* HfF₄(100) carrying one additional HfF₄ formula unit, reaction Hf(Me2amd)2* + F* + H(Me2amd)(g) → Hf(Me2amd)3* + HF(g) (Me2amd = N,N'-dimethylacetamidinate) at the added Hf atom (originally bonded to 6 F), 1.52 nm² surface cell: ωB97M-V//r²SCAN+rVV10 (remark: not checked against measurements; a state may be metastable) reaction energy for uptake of the ligand 0.24 eV
* GaF3(01-12) with one added GaF3 unit, reaction Ga* + F* + SiBr4(g) → GaBr* + SiFBr3(g) at the added Ga atom (originally bonded to 6 F), 2.01 nm² cell: ωB97M-V//r²SCAN+rVV10 (remark: not checked against measurements) reaction energy for uptake of the ligand -1.02 eV
* bare bixbyite In2O3(111), reaction InCl3(PMe3)* + PMe3(g) → InCl3(PMe3)2* at a top In atom (originally bonded to 5 O), 1.78 nm² cell: rev-vdW-DF2//r²SCAN+rVV10 (remark: not checked against measurements; a state may be metastable) reaction energy for uptake of the ligand -0.76 eV
* six-coordinate site of α-AlF₃(011̄2), reaction Al(THF)* + THF(g) → Al(THF)2* at a top Al atom (originally bonded to 6 F), 1.92 nm² surface cell: rev-vdW-DF2//r²SCAN+rVV10 (remark: not checked against measurements; a state may be metastable) reaction energy for uptake of the ligand -0.24 eV